{"formula": "Al2BAs3", "case": "(010) thin film, approximately 11 Å thick, indexed in the ordered unit cell, with P on the outermost As sites", "xc": "HSE12s", "conduction band minimum below the vacuum level [eV]": 3.88}
{"formula": "indium mononitride", "case": "Ru substitutional on In, substituted fraction x = 1/24", "xc": "r2SCAN", "lattice parameter along the a axis [Å]": 3.541, "lattice constant c [Å]": 5.720, "doped-site bond distance d_avg, averaged over the 4 nearest neighbours [Å]": 1.967, "relative change in mean atomic volume [%]": -0.392}
{"formula": "Zr2ZnC", "sg": "Cmcm", "xc": "PET-OMAD-S (machine-learned potential)", "lowest q = 0 optical phonon frequency ν_opt (minus sign if imaginary) [1/cm]": 96.48}
{"formula": "Pd4Au5", "case": "(100) thin film, film thickness ~8 Å, {110}-oriented with respect to the parent cubic axes", "xc": "LDA", "calculated E_g [eV]": 0.00}
{"formula": "C15 NbCr2", "sg": "Fd-3m", "case": "Na substitutional on Nb, substituted fraction x = 1/8", "xc": "HSE06", "N(E) within ~0.4 eV of E_F [states/eV per atom]": 0.485}
{"formula": "Zr2TaS5Te", "sg": "Cm", "xc": "rev-vdW-DF2", "N(E) within ~0.4 eV of E_F [states/eV per atom]": 0.408}
{"formula": "FeF2", "sg": "Pbcn", "case": "(010) surface, 11.5 Å film", "xc": "BEEF-vdW", "remark": "not the ground state", "total magnetic moment per atom [μB per atom]": 1.33}
{"formula": "CaH2PbO2Br2", "sg": "Cm", "case": "Te substitutional on Br (site 2 of 2), substituted fraction x = 1/8", "xc": "r2SCAN", "lattice parameter along the a axis [Å]": 11.72, "unit cell dimension b [Å]": 3.938, "lattice constant c [Å]": 7.363, "doped-site bond distance d_avg, averaged over the 2 nearest neighbours [Å]": 2.873, "relative change in mean atomic volume [%]": 1.689}
{"formula": "LaAgMoWO8", "sg": "I-4", "xc": "PBEsol", "E_form [eV/atom]": -2.24}
{"formula": "InBPAs", "sg": "Pmm2", "case": "neutral P-on-B antisite, 32-site supercell", "xc": "r2SCAN", "mean outward relaxation of the nearest neighbours around the defect [Å]": 0.236, "maximum atomic displacement in the host lattice [Å]": 0.479}
{"formula": "SrAu2Ag2", "sg": "I4/mmm", "case": "Pd substitutional on Ag, substituted fraction x = 1/10", "xc": "LDA", "N(E) within ~0.4 eV of E_F [states/eV per atom]": 0.323}
{"formula": "BaV3O8", "sg": "P21/m", "case": "La substituting for Ba, 1 in 4", "xc": "r2SCAN", "net spin magnetization integrated over the cell [Bohr magnetons]": 5, "max. atomic spin moment m_s [Bohr magnetons]": 0.870}
{"formula": "Ta4Mo3", "sg": "C2/m", "xc": "EAM (force field)", "lowest q = 0 optical phonon frequency ν_opt (minus sign if imaginary) [1/cm]": 86.08}
{"formula": "Hf5C3Sn2", "sg": "P-1", "case": "neutral Sn-on-Hf antisite (site 2 of 3), 30-atom cell", "xc": "HSE06", "N(E) within ~0.4 eV of E_F [states/eV per atom]": 0.259}
{"formula": "Sc4P3Te", "sg": "P63/mmc", "case": "Ta substituting for Sc (3-fold site), 12.5% Ta", "xc": "PBEsol", "N(E) within ~0.4 eV of E_F [states/eV per atom]": 0.328}
{"formula": "LaAuSb", "sg": "P6_3/mmc", "case": "As substitutional on Sb, substituted fraction x = 1/12", "xc": "r2SCAN+rVV10", "calculated HOMO-LUMO energy gap ΔE_HL [eV]": 0.000}
{"formula": "CdHgOSe", "sg": "Pca2_1", "case": "(1 0 0) slab, 16.7 Å thin film", "xc": "HSE06", "remark": "doubtful: it includes the strain energy of another functional's geometry", "γ_surf [J m⁻²]": 0.31}
{"formula": "AgCd2GaSe4", "sg": "Pm", "case": "Si substituting for Ga, 1 in 4", "xc": "HSE06", "remark": "doubtful: it includes the strain energy of another functional's geometry", "substitution energy [eV]": 1.58}
{"formula": "ordered Mg0.75Cd0.25O", "sg": "Cmmm", "case": "In substitutional on Cd, substituted fraction x = 1/4", "xc": "MS0", "remark": "doubtful: it includes the strain energy of another functional's geometry", "substitution energy [eV]": 0.93}
{"formula": "RbICl", "sg": "P-1", "case": "(1 0 0) slab, 18.3 Å thin film", "xc": "rMGGAC", "conduction band minimum below the vacuum level [eV]": 3.15}
{"formula": "SrIrNiSb2", "case": "(100) thin film, approximately 11 Å thick, indexed in the ordered unit cell, with Co on the outermost Ir sites", "xc": "r2SCAN", "calculated E_g [eV]": 0.00}
{"formula": "mitrofanovite Pt3Te4", "case": "Au substitutional on Pt (next to 6 Te), substituted fraction x = 1/12", "xc": "r2SCAN", "substitution energy [eV]": 1.44}
{"formula": "Al2Mo3W2", "sg": "R-3m", "xc": "EAM (force field)", "G_VRH [GPa]": 79.54, "Hill Young's modulus E_H [GPa]": 209.1, "elastic constant C11 [GPa]": 303.5, "elastic constant C12 [GPa]": 136.3, "elastic constant C13 [GPa]": 129.0, "elastic constant C33 [GPa]": 297.1}
{"formula": "MgTaPt2", "sg": "P4/mmm", "case": "(1 1 0) slab, 10.1 Å thin film", "xc": "HISS+SOC", "calculated E_g [eV]": 0.00}
{"formula": "NbIrZn", "sg": "P-62m", "case": "Li substitutional on Zn, substituted fraction x = 1/9", "xc": "HSE06", "remark": "doubtful: the cell isn't fully relaxed", "substitution energy [eV]": 0.65}
{"formula": "ordered GaGeTe0.5S0.5", "sg": "P2/m", "xc": "rev-vdW-DF2", "mass per unit volume [g/cm^3]": 4.827, "average nearest-neighbor distance [Å]": 2.453, "lattice parameter along the a axis [Å]": 6.796, "unit cell dimension b [Å]": 3.970, "lattice constant c [Å]": 11.70, "∠(a, c) of the conventional cell [°]": 104.3}
{"formula": "thallium nickelate", "sg": "Pnma", "case": "(0 0 1) slab, 10.4 Å thin film", "xc": "r2SCAN", "workfunction [eV]": 6.08}
{"formula": "Ag2SnTiS4", "sg": "Pmn2_1", "xc": "DD-r2SCANH", "calculated largest energy gap near the Fermi level [eV]": 1.966, "calculated HOMO-LUMO energy gap ΔE_HL [eV]": 1.966}
{"formula": "Hf6RuGa2", "sg": "P-62m", "case": "Ge substituting for Ga, 1 in 6", "xc": "PBEsol", "substitution energy [eV]": -0.66}
{"formula": "ordered Cd0.75Hg0.25S0.75Te0.25", "sg": "Pmm2", "xc": "DD-RSH-CAM", "calculated largest energy gap near the Fermi level [eV]": 1.113, "calculated HOMO-LUMO energy gap ΔE_HL [eV]": 1.113}
{"formula": "Rb2TiBr4Cl2", "sg": "I4/mmm", "xc": "r2SCAN", "remark": "doubtful", "hole eff. mass (directional harmonic avg.) [m₀]": 1.113}
{"formula": "BaLa2SnO6", "sg": "P21/c", "xc": "PBEsol", "hole eff. mass (directional harmonic avg.) [m₀]": 1.490, "G_VRH [GPa]": 44.27, "Hill Young's modulus E_H [GPa]": 116.1, "ν (Hill average)": 0.311, "longitudinal sound speed in the polycrystalline material [km/s]": 4.978}